Computed values

| Formula | Space group | Theory | Bulk elastic modulus [GPa] |
|---|---|---|---|
| Zr2Ni6Cu | C2/m | r2SCAN meta-GGA | 190 |
| S$_{3}$SbSc | P2$_{1}$/m | r2SCAN+rVV10 | 36 |
| Ga$_{4}$O$_{11}$Sc$_{4}$ | P1 | r2SCAN meta-GGA | 136 |
| Mg2FeO4 | Cmmm | r2SCAN+U | 135 |
| Cd$_{5}$OSe$_{4}$ | I$\bar{4}$m2 | r2SCAN meta-GGA | 59 |
| TiMo4 | I4/m | r2SCAN meta-GGA | 236 |
| Hg$_{5}$Pb | Pmmn | DFT (PBEsol) | 45 |
| Ca$_{2}$O$_{8}$Ru$_{3}$ | C2/m | r2SCAN meta-GGA | 136 |